Simulation summary

monoclinic Mg₃ZnHf₄Co₆ (space group Pm, no. 6) / HSE06 hybrid DFT / calculated energy gap: 0.00 eV